Calculated properties

NaHgVO₄ (Cmcm) by PBE+U -> total magnetic moment per atom 0.00 μB/atom
LaBiAl₂O₆ (I4̄2m), +1.2% biaxial strain in the (001) plane by r2SCAN meta-GGA -> a-axis lattice constant 5.389 Å, unit-cell parameter c 7.541 Å, crystallographic density Dx 7.549 g/cm³, average nearest-neighbour interatomic distance 2.022 Å, shortest O nearest-neighbour distance 1.885 Å, largest O–ligand distance in the first coordination shell 1.926 Å
Gd2LaRu8C6 (Fmmm) by PBE+U -> a-axis lattice constant 5.479 Å, b-axis length 9.806 Å, unit-cell parameter c 16.70 Å
La3Ti2AlO9 (P-3m1), +1.5% shear strain between [0001] and [11-20] by DFT (PBEsol) -> total magnetic moment per atom 0.05 μB/atom
L10 PtNi by AM05 -> average DOS within approximately ±0.2 eV of the Fermi level 1.952 states/eV per atom
WMo₃Ir₂Pt₂ (Pmm2), +1.2% uniaxial strain along [010] by DFT (PBEsol) -> largest Mo–ligand distance in the first coordination shell 2.806 Å, mean transverse normal strain -0.276 %
Pd₄Pt₂Si₃ (Amm2) by PET-OMat-S (machine-learned potential) (remark: without LO-TO splitting) -> maximum zone-center phonon frequency (no LO-TO splitting) 380 cm⁻¹
SnSi₅Ge₆ (P3m1) by PET-OMat-S (machine-learned potential) -> volume per atom 23.1 Å^3/atom